Computed values

CdSnO3 (Cm), +1% biaxial strain in the (100) plane by DFT-PBE → longest distance from Cd to its first shell of neighbours 2.340 Å, strain normal to the (100) plane -0.775 %
monoclinic Mg3Cd4SeTe6 (Cm), +2% (001) biaxial strain by DFT-PBEsol → longest distance from Cd to its first shell of neighbours 2.824 Å, strain normal to the (001) plane -2.439 %
NaLaZn2Cd2P4 (Pm), +2% uniaxial strain along [010] by DFT-PBEsol → longest distance from Cd to its first shell of neighbours 2.626 Å, mean transverse strain -0.549 %
monoclinic CdIn2SnSb4 (cadmium indium tin antimonide) (Cm), +0.75% (001) biaxial strain by DFT-PBEsol → longest distance from Cd to its first shell of neighbours 2.850 Å, strain normal to the (001) plane -0.767 %
orthorhombic Mg2CdO3 (magnesium cadmium oxide) (Immm), -1.5% (001) biaxial strain by DFT-PBEsol → longest distance from Cd to its first shell of neighbours 2.325 Å, strain normal to the (001) plane 1.032 %
monoclinic MgCd2Zn3O6 (magnesium cadmium zinc oxide) (Cm), uniaxial strain ε = +3% along [001] by DFT-PBEsol → longest distance from Cd to its first shell of neighbours 2.199 Å, mean transverse strain -1.219 %
monoclinic ordered Mg0.5Cd0.5SnO2 (Pm), at 12 GPa by PBE+D3(BJ) → longest distance from Cd to its first shell of neighbours 2.359 Å, change in volume -15.69 %
RbCdGeAs2 (P-1) by DFT-PBE → longest distance from Cd to its first shell of neighbours 3.259 Å
orthorhombic Ag5CdSn2 intermetallic (Pmm2), uniaxial strain ε = +1% along [100] by DFT-PBEsol → longest distance from Cd to its first shell of neighbours 3.128 Å, mean transverse strain -0.440 %
orthorhombic Cd2SnZnO4 (cadmium tin zinc oxide) (Pmm2), uniaxial strain ε = -0.5% along [001] by PBE+D3(BJ) → longest distance from Cd to its first shell of neighbours 2.234 Å
Au10CdSn (C2), +0.75% biaxial strain in the (001) plane by DFT-PBEsol → longest distance from Cd to its first shell of neighbours 2.970 Å, strain normal to the (001) plane -0.932 %
orthorhombic ordered Mg0.25Cd0.5Zn0.25Se (Amm2), uniaxial strain ε = -1.2% along [100] by DFT-PBEsol → longest distance from Cd to its first shell of neighbours 2.645 Å, mean transverse strain 0.409 %
monoclinic ordered CdS0.5Se0.375Te0.125 (Pm), uniaxial strain ε = -1% along [001] by DFT-PBE → longest distance from Cd to its first shell of neighbours 2.823 Å, mean transverse strain 0.309 %
monoclinic ordered Mg0.5Cd0.5ZnSiO4 (C2), -1% (010) biaxial strain by DFT-r2SCAN → longest distance from Cd to its first shell of neighbours 2.147 Å
monoclinic ordered Mg0.6Cd0.2Hg0.2S0.2Se0.8 (Pm), -1.2% (001) biaxial strain by DFT-PBEsol → longest distance from Cd to its first shell of neighbours 2.633 Å, strain normal to the (001) plane 1.094 %
monoclinic ordered Cd0.75Hg0.25Te (Pm), uniaxial strain ε = +1.5% along [010] by DFT-PBE → longest distance from Cd to its first shell of neighbours 2.869 Å, mean transverse strain -0.493 %